Simulation summary

Ba4CuAgSi6 (Fmm2) by SevenNet-0 (machine-learned potential) → Hill shear modulus 18.78 GPa, E_VRH 49.82 GPa, Voigt-Reuss-Hill Poisson ratio ν_VRH 0.326, polycrystalline longitudinal elastic wave velocity vl 3.938 km/s, transverse wave speed cT in a polycrystalline solid 2.001 km/s, θD from the mean sound velocity 224.7 K